Calculated properties

According to transition-state theory on optB88-vdW//r2SCAN+rVV10, SnCl4 adsorbed on a-HfO2 with a surface OH coverage of 6.7 per nm² (1.19 nm² cell) (remark: not checked against measurements; one patch of a glass that a learned potential made) has a Arrhenius activation energy of molecular desorption (250 °C) of 1.84 eV, a log10 of the rate constant of molecular desorption in s⁻¹ (150 °C) of -4.0, a log10 of the rate constant of molecular desorption in s⁻¹ (250 °C) of 0.2, a log10 of the rate constant of molecular desorption in s⁻¹ (350 °C) of 3.0 and a log10 of the rate constant of molecular desorption in s⁻¹ (450 °C) of 5.0.